Hf2Ca2Ge2O9Cl [P1], close pair | r2SCAN+D3(BJ)+SOC (remark: doubtful: it includes the strain energy of another functional's geometry) | E(pair) − E(isolated defects): -3.370 eV
Sn5InO3F3Br3 [P1], middle pair | HISS (remark: doubtful: it includes the strain energy of another functional's geometry) | E(pair) − E(isolated defects): -0.833 eV
V7Nb7Ta7C12P2 [R3], far pair | HSE12s+SOC (remark: doubtful: it includes the strain energy of another functional's geometry) | E(pair) − E(isolated defects): -0.618 eV
Cu3Pd5AgY9 [Cm], far pair | DFT-HSE06 (remark: doubtful: it includes the strain energy of another functional's geometry) | E(pair) − E(isolated defects): 0.023 eV
Hf7TiIr4 [Imma], middle pair | DFT-HSE06 (remark: doubtful: it includes the strain energy of another functional's geometry) | E(pair) − E(isolated defects): -0.043 eV
Ta25Ca2C27 [I4/mmm], middle pair | DFT-PBEsol (remark: doubtful) | E(pair) − E(isolated defects): 0.456 eV
PdB11Si4 [P1], close pair | vdW-DF3-opt1 (remark: doubtful: it includes the strain energy of another functional's geometry) | E(pair) − E(isolated defects): -4.351 eV
Al5SiAs2Sb4 [P1], close pair | r2SCAN+rVV10 (remark: doubtful: it includes the strain energy of another functional's geometry) | E(pair) − E(isolated defects): 0.024 eV
Zr3Rb6S2F16 [P1], middle pair | OFR2 (remark: doubtful: it includes the strain energy of another functional's geometry) | E(pair) − E(isolated defects): -2.842 eV
LuIn8As9 [Cm], middle pair | PET-MAD-S 1.6 (machine-learned potential) | E(pair) − E(isolated defects): 0.005 eV
SnBGe10 [P1], close pair | DFT-r2SCAN (remark: doubtful) | E(pair) − E(isolated defects): 0.187 eV
Sc8Se7N [I4/mmm], far pair | DFT-HSE06 (remark: doubtful: it includes the strain energy of another functional's geometry) | E(pair) − E(isolated defects): 0.640 eV
Ir4Ca4SO13 [P1], middle pair | DFT-HSE06 (remark: doubtful: it includes the strain energy of another functional's geometry) | E(pair) − E(isolated defects): -1.136 eV
Sn5Cu10Te13I2 [P1], close pair | BEEF-vdW (remark: doubtful: it includes the strain energy of another functional's geometry) | E(pair) − E(isolated defects): 0.202 eV
Ga4In4Te7I [P1], middle pair | DFT-r2SCAN (remark: doubtful: it includes the strain energy of another functional's geometry) | E(pair) − E(isolated defects): 0.436 eV
Hf9Se2S16 [C2/m], middle pair | rVV10 | E(pair) − E(isolated defects): -0.013 eV
Ca5H5BrCl9 [P1], middle pair | DFT-PBEsol | E(pair) − E(isolated defects): 0.000 eV
Zn7AlCd4S12 [P3m1], middle pair | DFT-PBEsol (remark: doubtful: the reference from which the result counts may be unsound) | E(pair) − E(isolated defects): 0.138 eV
AgAu5Zn3Ga6 [C2/m], far pair | GAM (remark: doubtful: it includes the strain energy of another functional's geometry) | E(pair) − E(isolated defects): -0.003 eV
Ti11SbAl4C8 [P-6m2], middle pair | PET-OMat-S (machine-learned potential) | E(pair) − E(isolated defects): 0.181 eV
Al4IrCo7Ta4 [Immm], close pair | HSEsol (remark: doubtful: it includes the strain energy of another functional's geometry) | E(pair) − E(isolated defects): 0.029 eV
Ga2Ag4Mg2OF13 [Pm], middle pair | PET-OMat-S (machine-learned potential) (remark: doubtful) | E(pair) − E(isolated defects): 0.132 eV
In3GaZn8La3 [P1], far pair | DFT (LDA) (remark: doubtful: it includes the strain energy of another functional's geometry) | E(pair) − E(isolated defects): 0.004 eV
Bi8Se5Cl [Cm], close pair | DFT (LDA) (remark: doubtful: it includes the strain energy of another functional's geometry) | E(pair) − E(isolated defects): -0.041 eV
NiIn7Se8 [Cm], middle pair | MACE-MPA-0 (machine-learned potential) (remark: doubtful: it includes the strain energy of another functional's geometry) | E(pair) − E(isolated defects): -0.496 eV
Ni8PtSi3 [P1], far pair | DFT-HSE06 (remark: doubtful: it includes the strain energy of another functional's geometry) | E(pair) − E(isolated defects): -0.406 eV
Ge2MgSb7Te14 [P3m1], middle pair | DFT (LDA) (remark: doubtful: it includes the strain energy of another functional's geometry) | E(pair) − E(isolated defects): 0.173 eV
Rb2I2Cl11F [P1], middle pair | DFT-PBEsol (remark: doubtful: the cells may differ in a second way, such as a distortion that only some of them made, so their differences needn't come from the stated change) | E(pair) − E(isolated defects): -0.032 eV
Bi2Si3O8Br [P1], far pair | DFT-HSE06 (remark: doubtful: it includes the strain energy of another functional's geometry) | E(pair) − E(isolated defects): -5.445 eV
AlGe9Si2 [P-1], far pair | GFN1-xTB (tight binding) | E(pair) − E(isolated defects): 0.092 eV
W5MoS3Te9 [Cm], far pair | DFT-HSE06 (remark: doubtful: it includes the strain energy of another functional's geometry) | E(pair) − E(isolated defects): 0.001 eV
AlSi6CGe6 [P1], far pair | DFT-PBEsol (remark: doubtful) | E(pair) − E(isolated defects): -0.089 eV